Al$_2$GaP$_3$ in P3m1, #156 / r²SCAN (remark: without LO-TO splitting) / highest zone-center phonon frequency: 450 cm-1